formula & case & method & remark & shortest Ge–S bond length for 5-coordinate Ge [angstrom] & largest Ge-S separation within the 5-atom coordination shell of Ge [angstrom] & shortest Si–S bond length for 5-coordinate Si [angstrom] & largest Si-S separation within the 5-atom coordination shell of Si [angstrom] \\
\hline
SnS-type monolayer of SiGeS2 (Si and S above, Ge and S below) & fixed-lattice uniform reversal, at the transition state & r2SCAN+rVV10 & not checked against measurements & 2.33 & 3.41 & 2.22 & 3.38 \\